| Crystal | Space group | Case | Functional | Result |
|---|---|---|---|---|
| demicheleite-(Cl) (bismuth thiochloride) | - | +4.5% [001] uniaxial strain, lateral dimensions fixed | PBE+D3(BJ) | mean distance to the nearest neighbour 2.729 Å; shortest distance from S to its first shell of neighbours 2.633 Å; longest distance from S to its first shell of neighbours 2.724 Å |
| rock-salt InSb | Fm-3m | +1% uniaxial strain along [111], other dimensions held | PBEsol | mean distance to the nearest neighbour 3.029 Å; shortest distance from In to its first shell of neighbours 3.029 Å; longest distance from In to its first shell of neighbours 3.029 Å |
| Hf3Co3GeSi2 | P-6 | sheared by +4.5% between the [11-20] and [0001] axes | PBEsol | mean distance to the nearest neighbour 2.468 Å; shortest distance from Co to its first shell of neighbours 2.370 Å; longest distance from Co to its first shell of neighbours 3.113 Å |
| TiMoSe2S2 | P-6m2 | on the lattice of WMoSe2S2 | PBE+D3(BJ) | mean distance to the nearest neighbour 2.464 Å; mean distance from the Ti site to its 6 nearest neighbours 2.515 Å |
| WRuIrCo | Pmmm | +1.5% [100] uniaxial strain, lateral dimensions fixed | PBEsol | mean distance to the nearest neighbour 2.652 Å; shortest distance from Ir to its first shell of neighbours 2.652 Å; longest distance from Ir to its first shell of neighbours 2.681 Å |
| Cu3Sn | Pm-3m | using the Pt3Sn cell parameters | PBEsol | mean distance to the nearest neighbour 2.833 Å; mean distance from the Cu site to its 12 nearest neighbours 2.833 Å |
| ZrSiCSn | P3m1 | using the GeSiCSn cell parameters | PBE | mean distance to the nearest neighbour 2.142 Å; mean distance from the Zr site to its 3 nearest neighbours 2.168 Å |
| Ti2ZrMoSi4 | Pm | +3.6% [100] uniaxial strain, lateral dimensions fixed | PBE | mean distance to the nearest neighbour 2.534 Å; shortest distance from Si to its first shell of neighbours 2.428 Å; longest distance from Si to its first shell of neighbours 2.885 Å |
| Cs6ZnSnSe6 | Cm | using the Cs6ZnSnS6 cell parameters | PBEsol | mean distance to the nearest neighbour 2.839 Å; mean distance from the Se site to its first shell of neighbours 2.498 Å |
| LiIr6P4 | P-6m2 | on the lattice of LiCo6P4 | PBE | mean distance to the nearest neighbour 2.222 Å; mean distance from the Ir site to its first shell of neighbours 2.405 Å |
| yttrium monoaluminate | R-3c | -3.6% [0001] uniaxial strain, lateral dimensions fixed | PBEsol | mean distance to the nearest neighbour 1.939 Å; shortest distance from Al to its first shell of neighbours 1.868 Å; longest distance from Al to its first shell of neighbours 1.868 Å |
| Fe2Co3Ni3 | P-4m2 | under biaxial strain of -2.4% in the (001) plane, other dimensions fixed | PBEsol | mean distance to the nearest neighbour 2.419 Å; shortest distance from Co to its first shell of neighbours 2.419 Å; longest distance from Co to its first shell of neighbours 2.433 Å |
| Si6Ge3CSn2 | Cm | -2.25% biaxial strain in the (001) plane, other dimensions held | r2SCAN | mean distance to the nearest neighbour 2.254 Å; shortest distance from Ge to its first shell of neighbours 2.039 Å; longest distance from Ge to its first shell of neighbours 2.384 Å |
| CaRu2HfO6 | R32 | on the lattice of CaAl2HfO6 | PBE | mean distance to the nearest neighbour 1.953 Å; mean distance from the Ru site to its 6 nearest neighbours 1.942 Å |
| Si3GeSn2 | Cm | -2.25% uniaxial strain along [001], other dimensions held | PBEsol | mean distance to the nearest neighbour 2.436 Å; shortest distance from Sn to its first shell of neighbours 2.516 Å; longest distance from Sn to its first shell of neighbours 2.739 Å |
| ordered GaP0.25As0.75 | Amm2 | using the In4PAs3 cell parameters | PBEsol | mean distance to the nearest neighbour 2.585 Å; mean distance from the Ga site to its 4 nearest neighbours 2.614 Å |
| In3Cu3Sn2 | Pmm2 | using the Ag3Cu3Sn2 cell parameters | PBEsol | mean distance to the nearest neighbour 2.670 Å; mean distance from the In site to its 12 nearest neighbours 2.851 Å |
| GaScBN3 | P3m1 | using the GaAlBN3 cell parameters | PBE | mean distance to the nearest neighbour 1.723 Å; mean distance from the Sc site to its 4 nearest neighbours 1.955 Å |
| Pt2Al3 | P-3m1 | -2.4% biaxial strain in the (0001) plane, other dimensions held | PBEsol | mean distance to the nearest neighbour 2.486 Å; shortest distance from Pt to its first shell of neighbours 2.477 Å; longest distance from Pt to its first shell of neighbours 2.928 Å |
| Ni3Sn2Sb2 | C2/m | sheared by +0.75% between the [010] and [100] axes | PBEsol | mean distance to the nearest neighbour 2.573 Å; shortest distance from Ni to its first shell of neighbours 2.523 Å; longest distance from Ni to its first shell of neighbours 2.772 Å |
| cadmium selenate | Cmcm | using the ZnSeO4 cell parameters | PBE | mean distance to the nearest neighbour 1.755 Å; mean distance from the Cd site to its 6 nearest neighbours 2.242 Å |
| orthorhombic perovskite barium titanium oxide | - | under biaxial strain of -4.5% in the (010) plane, other dimensions fixed | PBE | mean distance to the nearest neighbour 2.050 Å; shortest distance from Ba to its first shell of neighbours 2.693 Å; longest distance from Ba to its first shell of neighbours 2.906 Å |
| In6P3As2Sb | P-4m2 | sheared by +4.5% between the [100] and [001] axes | PBEsol | mean distance to the nearest neighbour 2.588 Å; shortest distance from Sb to its first shell of neighbours 2.745 Å; longest distance from Sb to its first shell of neighbours 2.793 Å |
| CaHfO2 | R3m | using the SrHfO2 cell parameters | PBEsol | mean distance to the nearest neighbour 2.108 Å; mean distance from the Ca site to its 3 nearest neighbours 2.348 Å |
| In4TeSeS2 | - | sheet, +2% uniaxial strain in its plane, at right angles to a shortest lattice vector, other dimensions held | r2SCAN | mean distance to the nearest neighbour 2.600 Å; height between the outermost atoms 5.540 Å; shortest distance from Te to its first shell of neighbours 2.816 Å; longest distance from Te to its first shell of neighbours 2.836 Å |
| ordered HfGe0.5Si0.5O4 | Cmm2 | sheared by +1.8% between the [001] and [100] axes | r2SCAN | mean distance to the nearest neighbour 1.869 Å; shortest distance from O to its first shell of neighbours 1.779 Å; longest distance from O to its first shell of neighbours 2.087 Å |
| orthorhombic molybdenum hemicarbide | - | +3% [100] uniaxial strain, lateral dimensions fixed | PBE | mean distance to the nearest neighbour 2.116 Å; shortest distance from Mo to its first shell of neighbours 2.116 Å; longest distance from Mo to its first shell of neighbours 2.142 Å |
| Na2LiSe3 | Cmcm | using the Na2LiS3 cell parameters | PBEsol | mean distance to the nearest neighbour 2.670 Å; mean distance from the Se site to its first shell of neighbours 2.579 Å |
| ordered Si1.5Ge0.5C | I-4m2 | +1.6% [110] uniaxial strain, lateral dimensions fixed | PBEsol | mean distance to the nearest neighbour 2.001 Å; shortest distance from Ge to its first shell of neighbours 2.325 Å; longest distance from Ge to its first shell of neighbours 2.325 Å |
| TiWO4 | Cmmm | using the NbWO4 cell parameters | PBE | mean distance to the nearest neighbour 2.032 Å; mean distance from the Ti site to its 6 nearest neighbours 2.052 Å |
| Sb3GaSe4Te2 | - | 2D sheet, under an in-plane biaxial strain of +1.5% | PBE | mean distance to the nearest neighbour 2.706 Å; height between the outermost atoms 7.829 Å; shortest distance from Ga to its first shell of neighbours 2.442 Å; longest distance from Ga to its first shell of neighbours 3.772 Å |
| TaSiC2 | P6_3mc | sheared by +3.6% between the [1-100] and [11-20] axes | PBEsol | mean distance to the nearest neighbour 1.946 Å; shortest distance from C to its first shell of neighbours 1.908 Å; longest distance from C to its first shell of neighbours 2.153 Å |